At the DFT-LDA level, silicon replacing aluminum (next to 1 Al) in Ca$_{5}$Al$_{4}$ (#12) (1 out of 16) shows a substitution energy of -0.79 eV.